Calculated properties

compound; symmetry; system; method; remark; result; lab value
GeSi2C2Sn; #156; (0001)-plane biaxial strain: +3.6%; WC; -; near-Fermi-level density of states (DOS, window half-width ≈ 0.2 eV) 0.109 states/eV per atom; -
Mn2SeTe; #123; -; PBE; "not the ground state; doubtful"; ΔE_f -0.15 eV/atom; -
PtTe2 (platinum ditelluride); #164; -; vdW-DF-cx; -; bulk elastic modulus 66 GPa; -
IrRhPd2; #12; -; MACE-MPA-0 (machine-learned potential); -; lowest optical-branch frequency at the BZ center (negative for an imaginary mode) 98.93 1/cm; -
WZrS3Se; #156; -; PBE+D3(BJ); -; ΔE_f -1.07 eV/atom; -
MoSi2-type Hf2Cu; -; -; RPBE; -; "near-Fermi-level density of states (DOS, window half-width ≈ 0.2 eV) 0.504 states/eV per atom; Fermi velocity averaged over the Fermi surface 3.644 10⁵ m/s"; -
GaAl5As6; #25; -1% uniaxial strain parallel to [010]; PBEsol; -; "directionally averaged hole effective mass (harmonic mean) 0.207 m0; energy relative to the unstrained structure 0.796 meV/atom; σ_uniaxial (tensile > 0) -1.089 GPa"; -
CoSe; P63/mmc; at 3 GPa; PBEsol; without LO-TO splitting; highest Γ-point phonon frequency 266 1/cm; -
AgTe; #62; (001)-plane biaxial strain: -3.6%; PBE; -; "directionally averaged hole effective mass (harmonic mean) 0.465 m0; energy relative to the unstrained structure 12.90 meV/atom; average in-plane stress (tensile positive) -2.089 GPa"; -
CaTiO2Se; Amm2; at 10 GPa; PBE; -; cell volume per atom 15.0 Å³/atom; -
Ag3Cu3Sn2; #25; (001)-plane biaxial strain: -2%; PET-OMat-S (machine-learned potential); -; "energy relative to the unstrained structure 2.940 meV/atom; average in-plane stress (tensile positive) -1.393 GPa"; -
ScGaAl2N4; #6; ε_biax = +4.5% in the (010) plane, all other strains zero; r2SCAN; -; "lowest optical-branch frequency at the BZ center (negative for an imaginary mode) 153.8 1/cm; average high-frequency dielectric constant 5.300; n_∞ (orientational average) 2.302"; -
SiGe; R-3m; -; LDA; -; cell volume per atom 20.9 Å³/atom; -
TiNbAl6; #12; -; PBEsol; -; near-Fermi-level density of states (DOS, window half-width ≈ 0.2 eV) 0.335 states/eV per atom; -
TiSi (titanium monosilicide); #65; (100)-plane biaxial strain: +1%; PBEsol; -; "length of lattice vector a 3.584 Å; b lattice parameter 4.150 Å; c lattice constant 3.829 Å; mass per unit volume 4.429 g/cm³; nearest-neighbor distance averaged over all atoms 2.622 Å; shortest Si nearest-neighbour distance 2.622 Å"; unstrained TiSi (orthorhombic, Pnma): density = 4.34 g/cm³ (printed as specific gravity)
NbNiAl2; #139; -; r2SCAN; -; "near-Fermi-level density of states (DOS, window half-width ≈ 0.2 eV) 0.699 states/eV per atom; Fermi velocity averaged over the Fermi surface 3.107 10⁵ m/s"; -
CoNi2Cu2; #160; -; PBEsol; -; "near-Fermi-level density of states (DOS, window half-width ≈ 0.2 eV) 0.958 states/eV per atom; spin polarisation near the Fermi level -52.03 %; largest on-site spin moment 1.634 μB"; -
TmP (thulium phosphide); #225; -; PBE; not the ground state; net magnetic moment μ 0.82 Bohr magnetons per atom; -
MoSeTe; -; sheet; PET-OMat-S (machine-learned potential); -; lowest optical-branch frequency at the BZ center (negative for an imaginary mode) 84.60 1/cm; -
InTe (indium monotelluride); #140; (001)-plane biaxial strain: +2%; LDA; -; lowest optical-branch frequency at the BZ center (negative for an imaginary mode) -41.18 1/cm; -
Fe5Pd; #164; -; EAM (force field); -; cell volume per atom 12.5 Å³/atom; -
NaBS2 (sodium metathioborate); #160; -; SCAN; -; calculated band-gap energy 0.87 eV; -
CdVO3; #99; -; PBEsol; -; "C33 59.76 GPa; C44 3.58 GPa; largest on-site spin moment 0.340 μB; Poisson's ratio (Hill) 0.394"; -
delta-titanium nitride; -; -; CHGNet 0.3.0 (machine-learned potential); -; bulk elastic modulus 252 GPa; bulk modulus = 292 GPa